Relaxed structures from a DFT study of an As vacancy near the interface of Al2O3 on As-terminated In0.5Ga0.5As(001)

They can include metastable forms and reference structures, such as a clean host or a free molecule. Learned potentials proposed many of the starting structures, and made any amorphous part.

A periodic cell (Al116As111Ga48H8In48O162, net moment 1 μB), relaxed in HSE06:
493
Lattice="11.849 11.7451 0 -11.849 11.7451 0 -0.5169 -0.4714 31.2563" pbc="T T T"
As 4.154 4.705 0.2
As -10.911 12.457 0.225
As 0.951 12.452 0.232
As -3.898 13.789 0.246
As 7.945 13.784 0.248
As 4.143 16.423 0.198
As -3.711 7.713 0.279
As -3.726 19.453 0.278
As -1.194 4.808 0.395
H 5.252 5.74 0.393
As -1.204 16.544 0.399
H 5.242 17.456 0.401
As 0.669 6.476 0.495
As 0.658 18.212 0.502
As -8.38 9.335 0.632
As 3.466 9.327 0.629
As -2.229 9.665 0.652
As 9.6 9.661 0.655
In -6.051 8.698 1.542
In -0.041 2.731 1.563
In 5.79 8.693 1.552
Ga 2.675 11.449 1.621
Ga -9.185 11.457 1.613
In -0.038 14.471 1.562
In -6.12 14.669 1.674
In 5.726 14.651 1.681
Ga -3.31 11.722 1.757
Ga 8.525 11.718 1.763
Ga 2.63 5.697 1.904
Ga -2.83 5.9 1.877
In -0.137 8.581 1.894
Ga 2.622 17.423 1.903
Ga -2.844 17.641 1.876
In -0.159 20.32 1.893
As -7.726 13.043 3.017
As 4.135 13.015 3.044
As -4.47 4.38 3.112
As -1.748 13.109 3.115
As 10.088 13.11 3.111
As -4.467 16.122 3.124
As 4.193 7.17 3.185
As -4.594 10.144 3.203
As 7.243 10.139 3.216
As 4.189 18.909 3.163
As 1.424 4.09 3.295
As 1.414 10.102 3.313
As 1.413 15.827 3.306
As 1.393 21.848 3.295
As -1.689 7.258 3.523
As -1.716 19.002 3.526
In -6.185 11.64 4.634
Ga -3.146 14.545 4.596
Ga 8.685 14.546 4.587
In 5.711 5.687 4.7
Ga 2.82 8.608 4.706
In -0.244 11.591 4.668
In 5.655 11.597 4.688
In 11.586 11.587 4.662
Ga 2.858 14.439 4.694
Ga -8.993 14.452 4.696
In 5.717 17.445 4.683
Ga 2.802 20.345 4.668
In -0.107 5.617 4.788
Ga -3.187 8.727 4.771
Ga 8.637 8.719 4.792
In -0.139 17.357 4.786
As -7.719 10.119 6.116
As -10.433 13.003 6.121
As 1.442 12.989 6.139
As -4.513 13.064 6.076
As 7.316 13.071 6.091
As -1.828 4.214 6.154
As 4.179 4.183 6.187
As 1.48 7.145 6.198
As -4.563 7.202 6.159
As 4.162 10.057 6.223
As -1.788 10.156 6.205
As 10.037 10.16 6.209
As 4.176 15.941 6.168
As -1.828 15.95 6.188
As -4.576 18.925 6.191
As 1.444 18.902 6.173
In -0.193 2.737 7.578
Ga -3.174 5.734 7.61
In -0.165 8.63 7.615
In -6.128 8.689 7.631
Ga -9.087 11.542 7.611
Ga -3.157 11.632 7.612
Ga 8.654 11.618 7.623
In -6.055 14.483 7.643
In -0.15 14.494 7.59
In 5.763 14.498 7.644
Ga 2.795 17.434 7.619
In -0.192 20.378 7.622
Ga 2.812 5.675 7.666
Ga 2.783 11.535 7.655
Ga -3.2 17.461 7.656
In 5.7 8.54 7.777
As 1.378 4.231 9.051
As -4.533 4.276 9.099
As -1.799 7.196 9.09
As -10.453 10.108 9.103
As 1.44 10.055 9.129
As 7.315 10.129 9.105
As -4.515 10.16 9.081
As -7.695 13.007 9.054
As -1.744 13.044 9.066
As 4.151 13.035 9.111
As 10.047 13.06 9.073
As 1.408 15.992 9.077
As -1.809 18.931 9.101
As 4.134 18.929 9.072
As -4.55 15.993 9.152
As 4.206 6.936 9.295
In -0.194 -0.132 10.548
Ga -3.146 2.803 10.526
In -0.252 5.647 10.527
In -0.16 11.578 10.546
Ga -3.106 14.522 10.508
Ga 2.782 14.538 10.546
Ga -8.983 14.59 10.485
Ga 2.835 8.559 10.57
Ga -3.16 8.697 10.559
Ga 8.665 8.662 10.585
In -6.081 11.614 10.584
In 5.756 11.591 10.603
In -0.225 17.432 10.551
In 5.695 17.478 10.57
Ga 2.771 20.37 10.557
In -6.263 16.987 10.969
As 1.401 1.433 11.946
As -4.565 7.231 12.006
As 1.314 7.157 11.999
As 4.183 10.049 12.017
As -7.677 10.091 11.99
As -1.791 10.187 12.033
As 10.07 10.157 12.042
As 1.382 13.116 12.002
As 7.354 13.133 12.027
As -4.508 13.174 12.011
As -4.603 18.876 11.973
As 1.365 18.905 12.004
As -1.809 4.214 12.057
As -1.783 15.956 12.052
As 4.123 15.994 12.063
In -6.116 14.95 13.183
Ga 2.791 11.594 13.326
Ga -9.045 11.678 13.29
Ga -3.223 5.724 13.418
Ga -3.182 17.496 13.426
In 5.801 8.64 13.548
In -0.235 8.691 13.516
Ga 8.767 11.722 13.487
Ga -3.111 11.765 13.482
In 5.788 14.585 13.547
Ga 2.671 17.424 13.501
In -0.159 20.429 13.491
In -0.182 2.787 13.556
In -6.115 8.669 13.573
In -0.17 14.551 13.591
Ga 2.321 6.005 13.865
As -7.662 13.232 14.61
As -10.397 10.296 14.791
As 1.411 10.25 14.83
As 4.143 13.004 14.806
As -1.92 7.179 14.879
As -4.46 10.297 14.867
As 7.411 10.269 14.896
As -1.838 18.92 14.869
As 4.005 18.899 14.929
As 4.056 7.181 15.004
As -4.541 16.173 15.021
As -1.709 1.352 15.136
As -4.559 4.426 15.061
As -1.721 13.103 15.135
As 1.384 15.993 15.146
As 1.288 4.242 15.208
In -6.24 11.686 16.238
Ga -3.106 8.82 16.322
Ga 8.814 8.799 16.309
Ga -8.993 8.912 16.265
Ga 2.837 8.922 16.341
In 5.635 11.555 16.368
Ga -9.002 14.299 16.392
Ga 2.784 14.286 16.426
Ga -3.163 14.697 16.44
Ga -3.157 2.936 16.45
In -0.41 5.843 16.531
In -0.313 17.553 16.49
In 5.571 5.715 16.59
In -11.91 11.533 16.587
In -0.1 11.542 16.61
In 5.501 17.505 16.57
As -5.306 8.035 17.504
As 0.715 8.018 17.521
As 6.588 7.997 17.511
As 0.762 19.759 17.483
H -3.455 12.079 17.702
H 8.436 12.085 17.73
As -9.695 12.356 17.747
As -4.542 13.138 17.743
As -7.157 9.726 17.79
As 2.119 12.324 17.781
As 7.325 13.118 17.763
As -7.258 15.284 17.775
As 4.575 15.286 17.76
As -1.231 9.505 17.92
As 4.706 9.619 17.889
As -1.177 21.245 17.913
As -1.855 16.276 18.249
As -1.88 4.506 18.268
H 1.096 19.48 18.934
H 1.011 7.712 18.974
Al 3.012 3.969 19.443
Al 3.009 15.709 19.442
O -2.266 11.539 19.732
O 9.605 11.523 19.74
O 1.412 4.68 19.752
O -4.977 5.927 19.815
O 1.41 16.42 19.758
O -4.963 17.659 19.829
Al -0.159 3.76 19.866
Al -4.946 7.868 19.897
Al 6.922 7.856 19.908
Al -0.167 15.51 19.866
O 0.005 1.972 19.951
Al -3.224 5.732 19.978
O -0.009 13.721 19.961
Al -3.206 17.472 19.977
Al -10.265 12.811 20.058
Al 1.563 12.809 20.076
O -4.918 9.637 20.191
O 6.949 9.627 20.193
Al -4.386 13.505 20.174
Al 7.47 13.498 20.192
O -7.344 12.116 20.323
O 4.527 12.11 20.314
O -3.084 7.506 20.395
O -3.071 19.247 20.4
Al -1.439 1.065 20.497
O -2.711 2.348 20.521
Al -3.527 10.693 20.508
Al 8.336 10.686 20.514
Al -1.456 12.818 20.496
O -2.724 14.102 20.52
O 3.826 5.179 20.563
Al -6.231 10.845 20.615
Al 5.63 10.832 20.618
O -9.099 14.259 20.648
O 2.748 14.251 20.647
O 3.822 16.922 20.562
O 6.102 14.547 20.706
O -5.749 14.552 20.709
Al -7.347 13.728 20.763
Al 4.502 13.721 20.755
Al -6.376 5.767 20.871
Al 5.482 5.761 20.877
O -4.735 11.933 20.935
O 7.128 11.923 20.944
Al 2.136 5.852 21.046
Al 2.133 17.594 21.047
O -6.406 7.532 21.08
O 5.455 7.526 21.085
O -10.716 11.626 21.247
O 1.124 11.633 21.276
O 2.636 7.533 21.404
O 2.633 19.275 21.404
O -0.697 3.875 21.591
O -3.108 4.972 21.602
O 0.397 6.395 21.6
O -0.698 15.617 21.596
O -3.101 16.719 21.608
O 0.394 18.139 21.606
Al -2.019 8.266 21.657
Al -2.009 20.006 21.661
O -0.314 8.895 21.843
O -0.308 20.643 21.839
O -2.717 9.899 21.867
O 9.14 9.892 21.874
Al -2.51 3.337 22.013
Al -7.712 8.335 22.008
Al 4.145 8.33 22.006
O 4.737 10.047 22.012
O -7.117 10.052 22.011
Al -2.512 15.082 22.018
O -1.339 0.759 22.274
Al -11.201 10.414 22.35
O -1.354 12.505 22.274
O -5.607 5.14 22.395
Al 1.08 7.862 22.384
Al 0.64 10.409 22.362
O -5.603 16.884 22.404
Al 1.082 19.608 22.383
O 1.995 4.773 22.5
O -7.431 14.415 22.497
O 4.418 14.411 22.492
Al -5.664 15.083 22.461
Al 6.182 15.084 22.455
O 1.995 16.517 22.503
Al 0.196 4.995 22.631
O 7.798 14.308 22.642
Al 0.196 16.738 22.634
Al 2.719 3.209 22.737
O -4.049 14.311 22.653
Al 2.72 14.952 22.737
Al -3.927 5.905 22.921
Al -3.92 17.651 22.924
O -2.582 7.181 22.98
O -9.918 9.411 23.019
O 1.923 9.407 23.026
O -2.574 18.926 22.986
Al -2.118 10.871 23.213
Al 9.736 10.862 23.221
Al -0.429 1.862 23.328
O 1.247 2.435 23.3
Al -0.429 13.605 23.324
O 1.247 14.18 23.299
Al -7.055 10.988 23.576
Al 4.797 10.986 23.575
O -1.743 3.013 23.669
O -7.747 7.732 23.712
O 4.105 7.729 23.71
O -5.956 12.502 23.747
O 5.895 12.501 23.746
O -1.741 14.757 23.674
O -0.446 10.741 23.812
O -0.435 22.487 23.81
O -3.381 11.779 24.014
O 8.473 11.781 24.012
Al -4.378 13.239 24.018
Al 7.472 13.24 24.014
O 1.24 7.302 24.08
O -8.308 12.267 24.115
O 3.544 12.264 24.113
O 1.236 19.058 24.082
O -4.765 7.055 24.233
O 7.089 7.058 24.234
O -0.399 5.177 24.317
O -5.729 14.904 24.312
O 6.121 14.904 24.306
O -0.397 16.924 24.322
O -3.532 4.864 24.384
O -5.721 10.018 24.368
O 6.132 10.018 24.368
Al -7.209 13.693 24.434
Al 4.641 13.691 24.432
O -3.529 16.61 24.389
O -2.806 9.447 24.51
O 9.049 9.451 24.514
O 3.228 3.301 24.61
Al -3.047 7.726 24.618
Al -9.27 8.581 24.552
Al 2.58 8.575 24.551
O 3.228 15.044 24.608
Al -3.043 19.474 24.622
Al -6.463 7.184 24.779
Al 5.39 7.185 24.778
O -8.084 9.975 24.843
O 3.766 9.972 24.841
Al -1.887 4.298 24.897
Al -1.884 16.041 24.901
O -0.018 1.405 24.999
Al -4.14 10.455 24.952
Al 7.711 10.46 24.952
O -0.018 13.145 24.995
Al -5.172 4.637 25.101
Al -5.169 16.383 25.101
Al 1.537 2.392 25.201
Al 1.535 14.133 25.2
O 5.111 5.481 25.258
Al 0.823 6.095 25.317
O 5.107 17.224 25.257
Al 0.82 17.851 25.316
Al -11.971 11.468 25.39
Al -0.126 11.465 25.391
Al 3.026 11.449 25.664
Al -8.823 11.453 25.667
Al 3.598 4.614 25.804
O -3.953 13.414 25.811
O 7.896 13.414 25.809
Al 3.594 16.357 25.803
O 2.479 5.903 25.936
O -10.489 10.743 25.93
O 1.358 10.742 25.928
O 2.473 17.646 25.935
O -2.27 6.992 25.95
Al -6.53 9.845 25.986
Al 5.321 9.845 25.984
O -2.27 18.741 25.956
O 0.995 3.682 26.234
O 0.994 15.417 26.238
O -6.524 8.088 26.31
O 5.327 8.088 26.309
O 2.23 8.438 26.306
O -9.384 13.049 26.276
O 2.466 13.045 26.274
O -6.906 13.723 26.258
O 4.944 13.722 26.255
O 2.231 20.183 26.308
O -1.988 3.455 26.444
O -1.987 15.199 26.448
O -1.516 11.797 26.482
O 10.334 11.797 26.479
Al -2.326 1.67 26.602
O -4.736 10.242 26.587
O 7.115 10.241 26.587
Al -2.325 13.415 26.604
O -5.031 15.846 26.748
O 6.816 15.846 26.748
Al -5.294 14.084 26.762
Al 6.555 14.083 26.762
O 0.304 6.709 26.903
O -7.429 11.11 26.869
O 4.421 11.108 26.867
O 0.304 18.458 26.905
Al -1.255 7.55 27.241
Al -1.256 19.297 27.247
O -0.698 9.25 27.265
Al 1.142 9.554 27.334
O -0.698 20.996 27.268
Al 1.142 21.3 27.336
O 3.512 3.855 27.446
O 3.512 15.598 27.445
Al 2.153 6.986 27.465
Al -8.347 13.781 27.531
Al 3.502 13.779 27.529
Al 2.152 18.731 27.467
Al 1.115 3.654 27.97
Al -6.641 7.613 28.045
Al 5.211 7.614 28.043
Al -1.213 10.826 27.985
Al 10.636 10.828 27.984
Al 1.112 15.394 27.973
O 3.837 6.524 28.244
O 3.834 18.267 28.245
Al -2.154 3.706 28.304
Al -5.091 4.845 28.346
Al -4.153 10.012 28.251
Al 7.698 10.013 28.251
Al -2.155 15.45 28.307
Al -5.09 16.591 28.346
O -2.473 1.932 28.368
O -5.26 6.579 28.429
O 6.591 6.579 28.426
O -3.446 8.46 28.386
O 8.406 8.46 28.39
O -11.373 11.126 28.369
O 0.476 11.124 28.371
O -2.473 13.676 28.37
O -4.948 13.77 28.426
O 6.9 13.773 28.428
O 1.86 2.127 28.612
O 1.789 8.448 28.646
Al -7.091 11.217 28.633
Al 4.758 11.215 28.631
O 1.86 13.867 28.613
O 1.788 20.194 28.648
O -0.49 4.098 28.67
O 1.688 5.285 28.698
O -2.795 11.112 28.706
O 9.054 11.114 28.706
O -0.491 15.84 28.675
O 1.686 17.027 28.701
O -3.384 4.911 28.753
O -1.501 6.751 28.827
O -7.136 9.154 28.774
O 4.715 9.155 28.773
O -3.383 16.656 28.755
O -1.5 18.495 28.832
O -7.39 13.08 28.891
O 4.459 13.078 28.888
Al 3.618 4.888 28.969
O -5.296 11.17 28.997
O 6.554 11.171 28.994
Al 3.616 16.629 28.969
Al -3.405 6.854 29.101
Al -3.406 18.598 29.103
O -8.86 11.036 29.181
O 2.991 11.033 29.18
Al -3.854 12.543 29.198
Al 7.994 12.544 29.198
O -6.422 15.839 29.21
O 5.425 15.839 29.212
Al -0.08 5.724 29.338
Al -10.286 12.199 29.347
Al 1.565 12.195 29.348
Al -0.081 17.465 29.344
Al -8.778 9.274 29.579
Al 3.073 9.272 29.577
Al -6.18 14.097 29.695
Al 5.665 14.096 29.696
H -2.337 9.401 30.476
H -2.362 21.154 30.48

A periodic cell (Al116As111Ga48H8In48O162, charge -1), relaxed in HSE06:
493
Lattice="11.849 11.7451 0 -11.849 11.7451 0 -0.5169 -0.4714 31.2563" pbc="T T T"
As 4.147 4.702 0.196
As -10.922 12.458 0.217
As 0.945 12.464 0.223
As -3.906 13.793 0.244
As 7.932 13.782 0.247
As 4.122 16.415 0.193
As -3.726 7.714 0.268
As -3.742 19.447 0.275
As -1.216 4.796 0.39
H 5.249 5.731 0.403
As -1.229 16.534 0.397
H 5.22 17.444 0.413
As 0.65 6.465 0.494
As 0.637 18.201 0.501
As -8.394 9.331 0.629
As 3.457 9.333 0.628
As -2.244 9.665 0.648
As 9.583 9.654 0.659
In -6.07 8.689 1.544
In -0.063 2.722 1.566
In 5.772 8.683 1.562
Ga -9.205 11.45 1.614
Ga 2.658 11.452 1.62
In -0.058 14.468 1.567
In 5.702 14.642 1.68
In -6.136 14.659 1.678
Ga -3.327 11.718 1.758
Ga 8.506 11.706 1.769
Ga 2.614 5.689 1.901
Ga -2.852 5.896 1.866
In -0.154 8.576 1.892
Ga 2.597 17.411 1.903
Ga -2.866 17.632 1.877
In -0.18 20.306 1.9
As -7.748 13.037 3.014
As 4.115 13.01 3.049
As -4.495 4.377 3.102
As -1.765 13.106 3.114
As 10.067 13.099 3.112
As -4.489 16.12 3.128
As 4.175 7.161 3.184
As -4.611 10.136 3.197
As 7.225 10.128 3.224
As 4.167 18.895 3.158
As 1.407 4.081 3.29
As 1.395 10.106 3.304
As 1.382 15.825 3.318
As 1.372 21.838 3.293
As -1.712 7.252 3.513
As -1.739 18.989 3.531
In -6.209 11.626 4.628
Ga -3.165 14.541 4.6
Ga 8.654 14.539 4.579
In 5.682 5.674 4.713
Ga 2.801 8.613 4.696
In -0.263 11.588 4.671
In 5.636 11.589 4.698
In 11.564 11.573 4.666
Ga -9.012 14.447 4.704
Ga 2.833 14.436 4.699
In 5.697 17.438 4.686
Ga 2.78 20.327 4.666
In -0.131 5.609 4.778
Ga -3.205 8.72 4.77
Ga 8.612 8.7 4.808
In -0.177 17.347 4.815
As -1.862 4.208 6.131
As -7.74 10.099 6.104
As -10.454 12.988 6.115
As -4.526 13.045 6.056
As 1.416 12.989 6.146
As 7.303 13.059 6.096
As 4.152 4.175 6.198
As -4.583 7.199 6.16
As 1.451 7.154 6.168
As 4.142 10.051 6.225
As 10.017 10.147 6.215
As -1.808 10.15 6.203
As -1.876 15.946 6.218
As 4.157 15.935 6.171
As -4.608 18.913 6.205
As 1.418 18.896 6.183
In -0.233 2.728 7.55
Ga -3.189 5.729 7.608
In -0.18 8.626 7.611
In -6.143 8.69 7.636
Ga -9.101 11.519 7.604
Ga -3.176 11.626 7.613
Ga 8.637 11.6 7.641
In -6.064 14.45 7.631
In -0.181 14.489 7.605
In 5.748 14.489 7.647
Ga 2.775 17.429 7.626
In -0.225 20.363 7.645
Ga 2.772 5.704 7.658
Ga 2.761 11.531 7.656
Ga -3.269 17.445 7.711
In 5.672 8.532 7.799
As 1.324 4.228 8.986
As -7.727 12.988 9.022
As -4.545 4.27 9.098
As -1.812 7.19 9.086
As -10.474 10.102 9.105
As 1.417 10.054 9.129
As 7.309 10.108 9.12
As -4.533 10.164 9.088
As -1.781 13.045 9.079
As 4.136 13.027 9.113
As 10.04 13.05 9.075
As 1.387 15.987 9.084
As -1.847 18.923 9.121
As 4.119 18.926 9.073
As -4.648 15.976 9.208
As 4.186 6.919 9.298
Ga 3.022 3.049 10.387
Ga -3.151 2.796 10.524
In -0.254 5.634 10.512
In -0.183 11.577 10.544
Ga -3.157 14.519 10.529
Ga 2.766 14.531 10.547
In -0.14 -0.07 10.57
Ga 2.828 8.549 10.554
Ga -3.168 8.694 10.553
In -6.101 11.641 10.58
In 5.742 11.574 10.604
In -0.253 17.425 10.56
In 5.684 17.474 10.569
Ga 2.758 20.373 10.56
Ga 8.618 8.625 10.652
In -6.698 16.583 10.931
As 1.513 1.54 11.878
As -4.719 18.748 11.854
As 1.328 7.125 12
As -4.571 7.225 12.003
As 4.175 10.028 12.02
As -7.683 10.097 11.986
As -1.789 10.163 12.037
As 10.09 10.184 12.022
As 1.37 13.105 12.002
As 7.347 13.123 12.023
As 1.348 18.905 12.004
As -1.806 4.204 12.054
As -4.533 13.172 12.055
As -1.809 15.949 12.061
As 4.111 15.99 12.061
Ga 2.788 11.579 13.32
Ga -9.037 11.72 13.27
In -6.059 14.992 13.326
Ga -3.222 5.715 13.409
Ga -3.235 17.525 13.383
In -0.138 2.775 13.522
In 5.841 8.579 13.485
In -0.22 8.666 13.509
Ga -3.114 11.746 13.478
Ga 8.776 11.716 13.479
In 5.78 14.578 13.538
Ga 2.659 17.425 13.497
In -0.164 20.45 13.488
In -6.121 8.672 13.565
In -0.185 14.546 13.586
Ga 2.344 5.99 13.881
As -7.634 13.21 14.644
As 1.417 10.233 14.834
As -10.387 10.319 14.773
As 4.136 12.997 14.801
As -1.853 18.924 14.837
As -1.915 7.164 14.876
As 7.407 10.248 14.864
As -4.458 10.281 14.876
As 4.001 18.899 14.926
As 4.076 7.181 15.011
As -1.691 1.358 15.113
As -4.564 4.421 15.053
As -1.718 13.087 15.138
As 1.376 15.989 15.142
As -4.467 16.198 15.099
As 1.302 4.223 15.216
Ga -3.099 8.804 16.319
Ga 8.814 8.798 16.289
Ga -8.994 8.922 16.254
Ga 2.851 8.91 16.347
In 5.646 11.54 16.34
In -6.235 11.66 16.261
Ga -3.147 2.932 16.428
Ga -8.992 14.268 16.405
Ga 2.778 14.281 16.422
In -0.397 5.829 16.522
Ga -3.12 14.693 16.476
In -0.33 17.558 16.464
In 5.581 5.71 16.605
In -11.911 11.533 16.577
In -0.097 11.529 16.606
In 5.498 17.5 16.562
As -5.303 8.02 17.508
As 0.722 8.006 17.523
As 6.593 8.002 17.517
As 0.753 19.764 17.457
H -3.441 12.061 17.716
H 8.449 12.08 17.72
As -4.522 13.125 17.748
As 7.337 13.111 17.741
As -7.156 9.701 17.808
As -9.7 12.336 17.766
As 2.12 12.322 17.784
As -7.253 15.268 17.795
As 4.574 15.278 17.758
As -1.226 9.491 17.919
As 4.719 9.631 17.897
As -1.185 21.246 17.898
As -1.875 4.506 18.268
As -1.831 16.282 18.267
H 1.094 19.479 18.906
H 1.012 7.691 18.976
Al 3.014 3.971 19.447
Al 3.021 15.714 19.445
O -2.249 11.537 19.743
O 9.607 11.523 19.745
O 1.416 4.681 19.757
O -4.965 5.924 19.823
O 1.425 16.426 19.767
O -4.949 17.658 19.836
Al -0.157 3.761 19.865
Al -4.936 7.868 19.898
Al 6.931 7.854 19.91
Al -0.153 15.516 19.877
O 0.006 1.973 19.957
Al -3.213 5.732 19.979
O 0.004 13.726 19.972
Al -3.191 17.472 19.983
Al -10.265 12.81 20.068
Al 1.573 12.809 20.079
O -4.907 9.637 20.191
O 6.955 9.622 20.204
Al -4.371 13.503 20.17
Al 7.475 13.497 20.169
O -7.332 12.125 20.323
O 4.519 12.113 20.321
O -3.075 7.506 20.399
O -3.061 19.247 20.406
Al -1.438 1.066 20.498
O -2.71 2.347 20.522
Al -3.517 10.694 20.51
Al 8.336 10.687 20.516
Al -1.443 12.821 20.502
O -2.711 14.103 20.527
O 3.832 5.18 20.569
Al -6.224 10.847 20.607
Al 5.623 10.827 20.596
O 3.835 16.924 20.568
Al -7.331 13.742 20.743
O -9.098 14.264 20.67
O 2.756 14.259 20.663
O 6.115 14.547 20.704
O -5.727 14.558 20.709
Al 4.513 13.726 20.754
Al -6.364 5.768 20.876
Al 5.491 5.758 20.879
O -4.724 11.933 20.937
O 7.123 11.925 20.925
Al 2.142 5.854 21.05
O -6.392 7.533 21.087
O 5.462 7.522 21.089
Al 2.145 17.598 21.051
O -10.715 11.632 21.263
O 1.13 11.635 21.281
O 2.641 7.534 21.408
O 2.642 19.28 21.406
O -0.69 3.873 21.593
O -3.097 4.973 21.605
O 0.403 6.395 21.605
O -0.684 15.615 21.61
O -3.088 16.72 21.615
O 0.404 18.141 21.61
Al -2.012 8.268 21.66
Al -2.004 20.011 21.665
O -0.308 8.896 21.845
O -0.302 20.644 21.844
O -2.711 9.9 21.872
O 9.144 9.897 21.879
Al -2.504 3.335 22.014
Al -7.701 8.338 22.008
Al 4.153 8.329 22.005
O 4.741 10.047 22.007
O -7.11 10.056 22.007
Al -2.502 15.082 22.025
O -1.339 0.76 22.278
O -1.346 12.507 22.282
O -5.596 5.139 22.4
Al 1.086 7.862 22.387
Al -11.197 10.414 22.358
Al 0.646 10.409 22.365
O -5.592 16.884 22.409
Al 1.09 19.611 22.384
O 2.002 4.771 22.502
O -7.415 14.417 22.491
O 4.432 14.413 22.494
Al -5.652 15.082 22.461
Al 6.194 15.082 22.455
O 2.008 16.522 22.509
Al 0.204 4.992 22.632
Al 0.209 16.74 22.641
Al 2.726 3.199 22.708
O -4.038 14.312 22.66
O 7.809 14.311 22.651
Al 2.729 14.95 22.72
Al -3.916 5.904 22.922
Al -3.911 17.652 22.926
O -2.575 7.183 22.982
O -9.914 9.413 23.023
O 1.928 9.408 23.03
O -2.568 18.93 22.99
Al -2.11 10.878 23.213
Al 9.743 10.873 23.219
Al -0.421 1.863 23.326
O 1.255 2.437 23.294
Al -0.419 13.612 23.325
O 1.257 14.185 23.297
Al -7.047 10.992 23.573
Al 4.804 10.988 23.569
O -1.734 3.013 23.672
O -7.739 7.736 23.712
O 4.112 7.731 23.711
O 5.903 12.502 23.75
O -1.733 14.758 23.683
O -0.441 10.739 23.816
O -5.948 12.502 23.754
O -0.432 22.49 23.815
O -3.375 11.78 24.018
O 8.479 11.784 24.016
Al -4.371 13.241 24.023
Al 7.479 13.243 24.019
O 1.247 7.303 24.083
O -8.302 12.27 24.111
O 3.551 12.267 24.11
O 1.245 19.06 24.083
O -4.758 7.052 24.238
O -4.754 18.803 24.238
O -0.392 5.177 24.318
O -5.72 14.905 24.314
O 6.13 14.906 24.309
O -0.39 16.927 24.326
O -3.523 4.865 24.387
O -5.716 10.016 24.365
O 6.138 10.018 24.364
Al -7.204 13.697 24.43
Al 4.648 13.695 24.43
O -3.52 16.613 24.393
O -2.801 9.447 24.515
O 9.054 9.452 24.519
O 3.235 3.3 24.603
Al -3.04 7.727 24.621
Al -9.263 8.583 24.552
Al 2.587 8.576 24.551
O 3.237 15.044 24.606
Al -3.038 19.476 24.625
Al -6.457 7.187 24.78
Al 5.396 7.186 24.779
O -8.077 9.979 24.842
O 3.774 9.975 24.838
Al -1.879 4.298 24.899
Al -4.136 10.455 24.95
Al -1.876 16.044 24.906
O -0.005 1.408 24.996
Al 7.716 10.46 24.951
O -0.002 13.147 24.992
Al -5.165 4.642 25.098
Al -5.162 16.386 25.1
Al 1.55 2.397 25.192
Al 1.549 14.137 25.196
O 5.117 5.482 25.257
Al 0.832 6.093 25.317
O 5.112 17.227 25.256
Al 0.827 17.854 25.318
Al -11.963 11.474 25.393
Al -0.117 11.469 25.391
Al -8.816 11.457 25.664
Al 3.034 11.453 25.661
Al 3.603 4.613 25.799
O -3.945 13.417 25.815
O 7.903 13.417 25.813
Al 3.599 16.359 25.801
O 2.488 5.906 25.935
O -10.482 10.746 25.929
O 1.367 10.745 25.928
O 2.481 17.649 25.937
O -2.262 6.991 25.951
Al -6.526 9.849 25.983
Al 5.326 9.848 25.981
O -2.265 18.742 25.958
O 1.006 3.688 26.227
O 1.004 15.421 26.234
O -6.52 8.092 26.31
O 5.331 8.091 26.308
O 2.239 8.44 26.307
O 2.475 13.048 26.273
O -9.378 13.053 26.273
O -6.901 13.726 26.256
O 4.951 13.725 26.255
O 2.239 20.186 26.308
O -1.98 3.457 26.448
O -1.506 11.805 26.483
O 10.343 11.805 26.482
O -1.98 15.203 26.454
Al -2.32 1.674 26.607
O -4.734 10.246 26.585
O 7.119 10.243 26.585
Al -2.32 13.419 26.609
O -5.027 15.849 26.748
O 6.82 15.851 26.746
Al -5.289 14.088 26.761
Al 6.561 14.089 26.762
O 0.312 6.713 26.9
O -7.425 11.113 26.869
O 4.427 11.111 26.866
O 0.309 18.463 26.905
Al -1.247 7.552 27.239
Al -1.251 19.301 27.248
O -0.692 9.253 27.262
Al 1.15 9.557 27.333
O -0.693 21 27.267
Al 1.149 21.303 27.334
O 3.516 3.857 27.444
O 3.518 15.601 27.445
Al 2.16 6.988 27.466
Al -8.341 13.783 27.529
Al 3.508 13.782 27.528
Al 2.158 18.733 27.469
Al 1.125 3.659 27.964
Al -6.636 7.617 28.045
Al 5.216 7.618 28.043
Al -1.207 10.829 27.984
Al 10.643 10.832 27.986
Al 1.121 15.399 27.97
O 3.844 6.528 28.245
Al -4.147 10.016 28.247
Al 7.704 10.016 28.248
O 3.842 18.271 28.247
Al -2.146 3.71 28.31
Al -5.086 4.85 28.345
Al -2.147 15.453 28.316
Al -5.084 16.595 28.344
O -2.467 1.937 28.373
O -5.254 6.583 28.422
O 6.597 6.584 28.421
O -3.439 8.464 28.379
O 8.413 8.464 28.387
O -11.365 11.129 28.366
O 0.482 11.125 28.369
O -2.467 13.68 28.376
O -4.943 13.773 28.425
O 6.906 13.778 28.427
O 1.865 2.13 28.609
O 1.794 8.45 28.645
Al -7.087 11.22 28.633
Al 4.763 11.219 28.629
O 1.866 13.871 28.609
O 1.793 20.197 28.647
O -0.48 4.102 28.666
O -3.378 4.917 28.749
O 1.695 5.292 28.694
O -2.79 11.116 28.702
O 9.059 11.117 28.704
O -0.481 15.845 28.675
O 1.693 17.035 28.696
O -1.495 6.754 28.824
O -7.133 9.158 28.775
O 4.719 9.159 28.773
O -3.378 16.661 28.753
O -1.496 18.498 28.831
O -7.384 13.083 28.889
O 4.466 13.081 28.886
Al 3.625 4.891 28.969
O -5.291 11.172 28.995
O 6.559 11.174 28.991
Al 3.624 16.632 28.969
Al -3.399 6.858 29.097
Al -3.401 18.602 29.103
O -8.855 11.041 29.183
O 2.996 11.038 29.179
Al -3.85 12.547 29.2
Al 7.997 12.547 29.2
O -6.416 15.844 29.209
O 5.432 15.846 29.213
Al -0.073 5.728 29.336
Al -10.282 12.203 29.347
Al 1.569 12.2 29.346
Al -0.074 17.471 29.341
Al -8.775 9.279 29.58
Al 3.076 9.277 29.578
Al -6.175 14.101 29.696
Al 5.671 14.1 29.698
H -2.351 9.411 30.473
H -2.373 21.155 30.487
